a-InGaZnO4 cooled at a rate of 3 × 10¹² K/s, Ga atom (bonded to 4 O; to 5 O without the defect; 2.75 Å from the defect) at an O vacancy holding one H (charge -1; as H on metal; the missing O was bonded to 1 In, 1 Ga and 2 Zn; nearest metals Ga at 1.2 Å, Ga at 1.7 Å, Ga at 2.8 Å, Zn at 3.0 Å and In at 3.3 Å) by DFT (r2SCAN) (remark: not checked against measurements; a learned potential made the glass; it may ionize in a larger cell; metals trap two of the electrons, and in HSE06 such forms are almost never as stable as charge +1; without the cell's charged background, about 0.2 eV higher per unit of positive charge; with the core hole its sign may differ) → initial-state Ga 1s core-level binding energy shift relative to the Ga average in the defect-free film -0.01 eV, Ga 1s BE shift (initial state only, same atom, defective minus pristine) 0.07 eV